Computed values

crystal; space group; case; theory; calculated band gap [eV]
Al₆ZnSiN₈; Pm; biaxial ε_∥ = +1.5%, (010) plane; HSE06@PBE; 4.7